wurtzite AlN with Hf on 6.25% of the cation sites and compensating vacancies on 2.08% of the cation sites, stress-free, one quasi-random Al44Hf3N48 cell by HSE06 (remark: not checked against measurements) → unit-cell parameter a 3.141 Å, c 4.992 Å
amorphous Si3N4 with 4.3 NH2 and 4.3 NH per nm², reaction ZrCp(NMe2)3 → ZrC11H23N3* (in which the surface's N-Si bond parts; ZrCp(NMe2)3 = (cyclopentadienyl)tris(dimethylamido)zirconium), 1.16 nm² cell by ωB97M-V//r2SCAN+rVV10 (remark: r2SCAN+rVV10 missed its lab check on barriers; its edge-sharing tetrahedra may be unusually reactive; one patch of a glass that a learned potential made; the slab has a lower form) → activation energy from the adsorbed state 1.60 eV, saddle-point energy relative to the isolated reactants 0.39 eV
bare Rh(111) surface, C atom (bonded to 3 H and C) of intact adsorbed EtSH, coverage 1.01 per nm² by r2SCAN on r2SCAN+rVV10 geometries (remark: at best metastable, as a reacted form is lower; the hole is probably overscreened in this small cell) → net Bader charge of the core-ionized carbon atom, core-hole charge included -1.10 e, increase in the adsorbate's Bader electron population with the core hole (an overestimate of the charge transfer) 0.49
SiMe2(NMe2)2 adsorbed on Si0.5Ge0.5(100), with OH on each dimer's Si and H on its Ge, on alternate sides of the row, coverage 0.82 per nm², intact by r2SCAN+rVV10 (remark: not checked against measurements; one random arrangement of the alloy) → binding energy to the surface (negative if bound) -0.90 eV
Al(CH3)I2* → AlI2* + CH3* on Cu(111) by rev-vdW-DF2 → stretched Al-C bond length in the TS geometry (bond breaking) 2.83 Å, modulus of the imaginary harmonic frequency of the transition structure on a rigid slab 112 cm⁻¹, net adsorbate charge at the transition state from Bader analysis 0.22 e, change in forward activation energy on including zero-point energy -0.03 eV
interstitial F in amorphous In-Zn oxide (In:Zn = 1:2), at a site where it rests at charge -1 as a fluoride ion, with F bonded to Zn at 2.13 Å, Zn at 2.14 Å, In at 2.49 Å, Fermi level at the conduction band minimum, against ½F2 by HSE06 (relaxed in HSE06) (remark: a learned potential made the glass; not checked against measurements; one site in one model) → E^f (q = -1) -3.30 eV
12.3 F atoms per nm² between two MnP-type NiSi(010) crystals, listed from the bottom up, close-packed rows parallel by r2SCAN + Landauer transport (remark: this method missed its lab check on sharp joins of pure metals; an idealized interface) → area-specific resistance 15.5 fΩ m², 1 − T̄ (T̄ = mean electron transmission probability) 89.6 %, conductance per area from the Landauer formula 0.05775 ×10¹⁵ S/m²
tetragonal HfO2:Sn (P42/nmc, Sn at 6.25% of cations), clamped to the polar phase's (001) plane at -2% biaxial strain, in its own lowest orientation, one quasi-random Hf30Sn2O64 cell by LDA (remark: the same calculation in r2SCAN+rVV10 missed its lab check; the tetragonal cell is distorted, and is tetragonal only on average) → one third of the trace of the static dielectric tensor at fixed strain 30.8, static dielectric constant ε33 along the film normal (fixed strain, 4-fold axis along the normal) 17.8, lowest principal static dielectric constant at constant strain 17.7, intermediate principal static dielectric constant at constant strain 36.2, largest eigenvalue of the static dielectric tensor at fixed strain 38.5
TS2 (In(OH)F(H2O)-OIn(OH)2(H2O) + HF, In–O cleavage, In2O3 cluster model, aq.), 3 further explicit waters, etchant at 1 mol/L, a path on which the metal first binds the new group; at this point: In-O breaks by ωB97M-V/SMD//B3LYP-D4 → Wiberg bond index of the In–O bond to the leaving group 0.07, intrinsic atomic orbital (IAO) charge on the In center 1.66 e, net atomic charge of the leaving O from IAO population analysis -0.91 e
the aqueous cleavage of the Si-O bond of Si(OH)-O at a corner of the cage Si4O6, whose other corners bear H (a cluster model of SiO2) by water, 3 further explicit waters, in pure water, associative path by B3LYP-D4/C-PCM (remark: this method missed its lab check) → ΔG at 25 °C from the lower to the upper of the two points defining the ωB97M-V barrier 49.2 kJ mol⁻¹
Ge–O bond cleavage in Ge(OH)3-OSi(OH)3 (a cluster model of SiGe oxide) by H3PO4 in aqueous solution, 3 further explicit waters, etchant at 1 mol/L, associative path by ωB97M-V/SMD//B3LYP-D4 (remark: this method missed its lab check) → complexation free energy at 25 °C (reactant complex minus separated reactants) 0.7 kJ mol⁻¹, G_rel of the 1st TS (forming Ge–O bond, 25 °C, zero at separated reactants) 33.5 kJ mol⁻¹, free-energy difference at 25 °C (first intermediate, an adduct, minus separated reactants) 15.4 kJ mol⁻¹, relative Gibbs energy of TS2 (hydrogen transfer, 25 °C, separated reactants as zero) 40.9 kJ mol⁻¹, Gibbs free energy change from the separated reactants to the second intermediate, an adduct, at 25 °C 36.1 kJ mol⁻¹, free energy at 25 °C of the third activated complex (cleavage of the Ge-O bond) with the separated reactants taken as zero 37.7 kJ mol⁻¹
V_O near the a-HfO2/1L-WSe2 interface, 6.3 Å into the amorphous HfO2 from interface 2, at a site bonded to 3 Hf by HISS (remark: one site in one model; one charge is only metastable; the glass itself may hold the carrier; the defect moves or rebonds away from this site; not converged with the cell's size; a lower structure may be missing; the same calculation in HSE06 missed its lab check) → E(+2/0) − Ev, 1L-WSe2 2.80 eV
the reaction SiH2Br2* → SiHBr2* + H* on Si-terminated C49-TiSi2(021) (axes a < c < b) by harmonic transition-state theory on r2SCAN+rVV10//rev-vdW-DF2 (remark: the same calculation in rev-vdW-DF2 missed its lab check on barriers; DFT didn't follow the whole path) → log10 of the forward rate constant in s⁻¹ at 200 °C 10.4, log10 of the forward rate constant in s⁻¹ at 300 °C 10.6, log10 of the forward rate constant in s⁻¹ at 400 °C 10.8, log10 of the reverse reaction rate per site in s⁻¹ at unit coverages and 300 °C 0.6, log10 of the reaction probability per gas-surface collision at 300 °C -2.7
Zn(C2H5)_ads + H_ads → Zn_ads + C2H6_ads on the (110) surface of molybdenum by harmonic transition-state theory on optB88-vdW//rev-vdW-DF2 (remark: the same calculation in rev-vdW-DF2 missed its lab check on barriers; only an estimate, as no saddle converged) → log10 of the forward rate constant in s⁻¹ at 200 °C, per site at unit coverages 0.6, log10 of the forward rate constant in s⁻¹ at 300 °C, per site at unit coverages 2.6, log10 of the forward rate constant in s⁻¹ at 400 °C, per site at unit coverages 3.9, log10 of the reverse reaction rate per site in s⁻¹ at unit coverages and 300 °C 2.0
organosilicate glass (SiCOH) with two methyl groups to three Si (modelled as Si27C18O45H54), one CO2 molecule, at one cell's lowest site, centred 2.65 Å from the nearest atom of the undisturbed glass, closest contact O to H 2.66 Å, at rest by r2SCAN+rVV10 (remark: the glass is a bond-switching model) → net Bader charge on the molecule -0.02 e, greatest distance between bonded atoms of the molecule 1.171 Å, max. glass-atom displacement 0.49 Å, distortion energy of the glass matrix 0.04 eV
HF-assisted hydrolysis of the Si–N bond in the silicon nitride cluster model SiF3-NHSiH3 in aqueous solution, 3 further explicit waters, etchant at 1 mol/L, associative path by ωB97M-V/SMD//B3LYP-D4 (remark: this method missed its lab check; in ωB97M-V/SMD it lies below a neighboring minimum, so is no barrier from that side; the vibrations don't confirm a saddle) → G_rel of the 1st TS (forming Si–O bond, 25 °C, zero at separated reactants) 29.5 kJ mol⁻¹
amorphous InGaZnO4 (cooled at 270 K/ps), Ga atom (bonded to 4 O; 3.40 Å from the defect) at an O vacancy (charge +2; the missing O was bonded to 1 In, 1 Ga and 2 Zn; nearest metals Ga at 2.2 Å, In at 2.4 Å, Zn at 2.7 Å, Zn at 2.9 Å and Ga at 3.3 Å) by LAK on r2SCAN geometries (remark: such values missed their lab check; a learned potential made the glass) → NQCC C_Q for Ga-71 19.5 MHz
bcc W, substitutional zinc dopant by RPBE (remark: the same calculation in PBEsol missed its lab check) → one third of the trace of the isotropic elastic dipole tensor, Tr(P)/3 (positive if the defect expands the lattice) -2.5 eV
anatase TiO2 (100) (bulk I41/amd, free-standing slab, 8 cation layers), 2×1 cell, with 7 H2O taken up on each face per 72 Å² cell by r2SCAN+rVV10 (remark: not checked against measurements) → Δd_1,2/d_bulk (cation layers counted from the surface, average of both surfaces) -2.6 %, Δd_2,3/d_bulk (cation layers counted from the surface, average of both surfaces) 2.3 %, Δd_3,4/d_bulk (cation layers counted from the surface, average of both surfaces) -1.3 %, Δd_4,5/d_bulk (cation layers counted from the surface, average of both surfaces) 1.4 %
dipolar dissociation (DD) channel e⁻ + Mo(PF3)2 → [PF3]⁻ + [Mo(PF3)]⁺ + e⁻ (gas phase) by ωB97M-V//ωB97X-D3(BJ) (remark: not checked against measurements; a ground state's spin is unsure) → thermochemical threshold Eth(0 K) 7.88 eV
O3 adsorbed on the fluorinated m-ZrO2(-111) surface with a surface F density of 18.0 nm⁻², coverage 0.75 per nm², intact by HSE06-D3//r2SCAN+rVV10 (remark: not checked against measurements; the surface is metastable, as it has a lower form) → binding energy to the surface (negative if bound) -0.32 eV
amorphous Ga-Zn oxide (Ga:Zn = 5:1), O atom (bonded to 2 Ga and 2 Zn at 1.85 to 2.38 Å), defect-free, quenched sample 2 by r²SCAN (remark: such values missed their lab check; a learned potential made the glass) → ¹⁷O quadrupolar coupling constant C_Q -4.60 MHz, ηQ 0.21
a shorted capacitor of wurtzite GaN (0001) between N-ended TaN(111) electrodes, 8 cation planes thick, rock-salt TaN strained to fit the film, abrupt single-domain model by RPBE on r2SCAN+rVV10 geometries (remark: the same calculation in HSE06 missed its lab check; an electrode reconstructed; in GaN, electron barriers came out too high and hole barriers too low) → n-type SBH (polarization away from the interface) 0.97 eV, electron Schottky barrier height with polarization pointing toward the interface 0.70 eV, φBp at the interface where P points from the electrode into the film 1.05 eV, φBp at the interface where P points from the film into the electrode 1.33 eV
Li7Pb2 (space group P-3m1, no. 164), r2SCAN structure by r2SCAN + Boltzmann transport with a constant mean free path (remark: this method missed its lab check; so anisotropic that a polycrystal's value can lie far from the mean) → ordinary low-field Hall coefficient RH for B ∥ a at 295 K (negative for electrons) 9.64 ×10⁻¹⁰ m³/C, ordinary part of the weak-field Hall coefficient at 295 K for H//c (RH < 0 if electron-like) 8.42 ×10⁻¹⁰ m³/C, orientationally averaged weak-field ordinary Hall coefficient at 295 K 9.23 ×10⁻¹⁰ m³/C